We ran r²SCAN with HSE06 band edges on Ti vacancy in MgTi2O2(PO4)2 [P21/c] and found that its transition level above valence band (-1/-2) is 2.52 eV, its transition level below conduction band (-1/-2) is 2.54 eV, its transition level above valence band (-2/-4) is 2.93 eV and its transition level below conduction band (-2/-4) is 2.13 eV.
When a N substitutional on O (NO) in SnGe$_{3}$O$_{8}$ [Immm, No. 71] (crystallographic position 4j, x/a = 0.5, y/b = 0, z/c = 0.31) is calculated with r²SCAN with HSE06 band edges, the transition level above valence band (0/-1) is 2.28 eV and the transition level below conduction band (0/-1) is 1.00 eV.
When a vacant S site (VS) in 3R-molybdenum sulfoselenide [R3m, No. 160] is calculated with DD-RSH-CAM, the transition level above valence band (0/-1) is 0.73 eV, the transition level below conduction band (0/-1) is 0.61 eV, the transition level above valence band (-1/-2) is 1.22 eV and the transition level below conduction band (-1/-2) is 0.12 eV.
We ran HSE06 hybrid DFT on Sm on Cd's site in Cu2CdGeSe2S2 [C2] (remark: 4f levels left out) and found that its transition level above valence band (+1/0) is 1.19 eV and its transition level below conduction band (+1/0) is 0.01 eV.
When the complex formed by a Si substitutional on In and F at an interstitial site (Si$_\text{In}$–F$_\text{i}$) in bixbyite diindium trioxide is calculated with r2SCAN meta-GGA (remark: the host may rearrange around Si_In–F_i(+1); Si_In–F_i(0) is lower with its parts further apart; Si_In–F_i can rearrange into a lower defect), the transition level above valence band (+1/0) is 0.93 eV.
We ran r2SCAN meta-GGA on the complex formed by a F substitutional on O and a Sr substitutional on Hf (FO–SrHf) in hafnium(IV) oxide [Pca2$_{1}$, No. 29] and found that its transition level above valence band (-1/-3) is 4.92 eV.
We ran HSE06 hybrid DFT on a Zn-on-Pt antisite (ZnPt) in Sr$_{3}$ZnPtO$_{6}$ [R-3c, No. 167] (remark: further charges may be stable) and found that its transition level above valence band (-1/-2) is 0.87 eV and its transition level below conduction band (-1/-2) is 3.53 eV.
When the complex formed by a vacant O site and H at an interstitial site (Va$_\text{O}$–H$_\text{i}$) in rutile germanium(IV) oxide [P4$_{2}$/mnm, No. 136] is calculated with HSE06 hybrid DFT (remark: the atom fills the vacancy; at or just beyond a band edge in HSE06), the transition level above valence band (+1/-1) is 4.02 eV and the transition level below conduction band (+1/-1) is -0.28 eV.
When a Zr substitutional on Bi (ZrBi) in orthorhombic bismuth sulphide (crystallographic site 4c, frac. coords. [0.01, 0.25, 0.17]) is calculated with HSE06 hybrid DFT (remark: further charges may be stable), the transition level above valence band (+2/+1) is 0.18 eV, the transition level below conduction band (+2/+1) is 1.80 eV, the transition level above valence band (+1/-1) is 1.95 eV and the transition level below conduction band (+1/-1) is 0.04 eV.
When Mg on Y's site in X2-Y2SiO5 [C2/c] (site 8f at 0.14 0.12 0.84) is calculated with HSE06 hybrid DFT, the transition level above valence band (+2/+1) is 0.95 eV, the transition level below conduction band (+2/+1) is 5.55 eV, the transition level above valence band (+1/-1) is 1.47 eV and the transition level below conduction band (+1/-1) is 5.03 eV.
We ran HSE06 hybrid DFT on B on Si's site next to a vacancy of O in alpha-quartz SiO2 [P3221] and found that its transition level above valence band (+1/0) is 4.62 eV, its transition level below conduction band (+1/0) is 3.16 eV, its transition level above valence band (0/-1) is 5.24 eV and its transition level below conduction band (0/-1) is 2.55 eV.
When a native Ge interstitial (Ge$_\text{i}$) in kyanite-type Al$_{2}$GeO$_{5}$ is calculated with HSE06 hybrid DFT (remark: further charges may be stable), the transition level above valence band (+4/+2) is 3.25 eV, the transition level below conduction band (+4/+2) is 2.79 eV, the transition level above valence band (+2/0) is 4.56 eV and the transition level below conduction band (+2/0) is 1.48 eV.
When a N substitutional on O (NO) in barium zinc diphosphate [P-1, No. 2] (crystallographic site 2i, (x, y, z) = (0.27, 0.63, 0.09)) is calculated with HSE06 hybrid DFT, the transition level above valence band (+1/0) is 0.61 eV, the transition level below conduction band (+1/0) is 5.90 eV, the transition level above valence band (0/-1) is 2.30 eV and the transition level below conduction band (0/-1) is 4.21 eV.
When a vacant S site (VS) in Bi$_{3}$In$_{5}$S$_{12}$ [C2/m, No. 12] (crystallographic site 4i, (x, y, z) = (0.19, 0, 0.35)) is calculated with DD-RSH-CAM (remark: further charges may be stable), the transition level above valence band (+2/0) is 1.71 eV and the transition level below conduction band (+2/0) is 0.53 eV.
When a Zr substitutional on Y (ZrY) in YAgMgF$_{6}$ [P4$_{2}$nm, No. 102] is calculated with HSE06 hybrid DFT, the transition level above valence band (+1/0) is 4.10 eV, the transition level below conduction band (+1/0) is 0.83 eV, the transition level above valence band (0/-1) is 4.65 eV and the transition level below conduction band (0/-1) is 0.28 eV.
When the complex formed by a W substitutional on Hf and a vacant O site (WHf–VO) in hafnium zirconate [Pc, No. 7] (long-range-ordered alloy) is calculated with r2SCAN meta-GGA (remark: some electrons of W_Hf–v_O(-3) may be the host's own; some electrons of W_Hf–v_O(-4) may be the host's own), the transition level above valence band (-3/-4) is 4.40 eV.
When O vacancy in BeSeO3·H2O [P212121] (site 4a at 0.23 0.42 0.14) is calculated with r²SCAN with HSE06 band edges (remark: further charges may be stable), the transition level above valence band (+2/0) is 2.58 eV and the transition level below conduction band (+2/0) is 4.00 eV.
We ran HSE06 hybrid DFT on Mo on N's site in Mg3MoN4 [Pmn21] (site 2a at 0 0.83 0.14) (remark: further charges may be stable) and found that its transition level above valence band (+2/+1) is 2.71 eV, its transition level below conduction band (+2/+1) is 1.54 eV, its transition level above valence band (+1/0) is 2.92 eV, its transition level below conduction band (+1/0) is 1.34 eV, its transition level above valence band (0/-1) is 3.56 eV and its transition level below conduction band (0/-1) is 0.70 eV.
When a Hg-on-S antisite (HgS) in cinnabar (mercury(II) sulfide) [P3$_{2}$21, No. 154] is calculated with HSE06 hybrid DFT (remark: further charges may be stable), the transition level above valence band (+2/0) is 1.17 eV, the transition level below conduction band (+2/0) is 1.14 eV, the transition level above valence band (0/-2) is 2.15 eV and the transition level below conduction band (0/-2) is 0.15 eV.
We ran HSE06 hybrid DFT on an In-on-Mg antisite (InMg) in AgMg$_{2}$InSe$_{4}$ [Cm, No. 8] (2a position with (x, y, z) = (0.23, 0, 0.58)) and found that its transition level above valence band (+1/0) is 1.13 eV and its transition level below conduction band (+1/0) is 0.03 eV.
We ran r2SCAN meta-GGA on F on O's site next to a vacancy of O in ZrSiO4 [I41/amd] and found that its transition level above valence band (+3/+1) is 2.39 eV, its transition level above valence band (+1/-1) is 4.59 eV and its transition level above valence band (-1/-2) is 4.90 eV.
We ran HSE06 hybrid DFT on O on C's site next to interstitial H in 3C-SiC [F-43m] and found that its transition level above valence band (+3/+1) is 0.43 eV and its transition level below conduction band (+3/+1) is 1.79 eV.
When La on Ba's site in Ba3(BO3)As [P63/mmc] (site 2b at 0 0 0.25) is calculated with r²SCAN with HSE06 band edges, the transition level above valence band (+1/0) is 2.23 eV and the transition level below conduction band (+1/0) is 0.06 eV.
When a native Se interstitial (Se$_\text{i}$) in BiInSe$_{3}$ [R3m, No. 160] is calculated with r²SCAN+rVV10 with HSE06 band edges (remark: further charges may be stable), the transition level above valence band (0/-2) is 1.19 eV and the transition level below conduction band (0/-2) is 0.03 eV.